formula & case & functional & remark & harmonic frequency ω of the band's lowest-frequency mode [1/cm] & max. harmonic freq. in the band [1/cm] \\
\hline
hydroxylated monoclinic HfO2(001), with 7.6 bridging OH per nm² & band of the antisymmetric Si-C stretch of CH3 bonded to Si (mixed with the rock of CH3 bonded to Si; 2 modes per cell) at the reacting site after the step O-H* + SiMe3(NMe2) → O-SiMe3* + HNMe2, 1.1 nm² cell & r2SCAN+rVV10 & such values missed their lab check in r2SCAN+rVV10; the product may have lower forms & 678 & 686 \\
Si(100)-(2×1), with one H on each dimer atom & band of the bend of CH bonded to two C and Ru (mixed with the C-C stretch of CH bonded to two C and Ru; the highest in wavenumber of 6 such; 2 modes per cell) at the reacting site after the step Si-H* + RuCp2 → Si-Ru(C5H5)* + CpH, 1.2 nm² cell & r2SCAN+rVV10 & the product may have lower forms & 1429 & 1436 \\